Calculated properties

α-In₂Se₃-type monolayer of AlGaSSe₂ with Se-Al-S-Ga-Se stacking from the bottom, initialized polar with the tetrahedrally coordinated metal underneath the octahedrally coordinated one, then relaxed | HSE06 on r2SCAN+rVV10 geometries (remark: not checked against measurements; the polar form has no barrier to reversal; another form is lower than the polar one) | vacuum-aligned VBM at Γ (upper-side vacuum) -6.832 eV | CBM energy at the M point referenced to the top-surface vacuum level -4.663 eV
hydroxylated (0001) surface of α-Al₂O₃ at a bridging OH coverage of 15.3 nm⁻², band of the bend of OH bonded to two Al (mixed with the bend of OH bonded to two Al and Hf; the 3rd highest in wavenumber of 3 such; one mode per cell) at the reacting site before the step O-H* + (O)2HfCl2* → (O)3HfCl* + HCl (earlier: HfCl4 binds at O-H and loses Cl as HCl, then the grafted group loses Cl as HCl to another O-H), in-plane cell area of 1.4 nm² | r2SCAN+rVV10 (remark: such values missed their lab check in r2SCAN+rVV10) | harmonic vibrational frequency 833 cm-1 | harmonic frequency with H replaced by D 626 cm-1